Simulation summary

substitutional Ag at the Ir site of the Σ5 (310)[001] symmetric tilt grain boundary in CsCl-type IrAl, replacing Ir at the most compressed boundary site, coverage of one solute atom per 0.85 nm² by r²SCAN (remark: not checked against measurements) → segregation energy E_seg (zero: solute substituting in bulk IrAl, negative: bound) 0.00 eV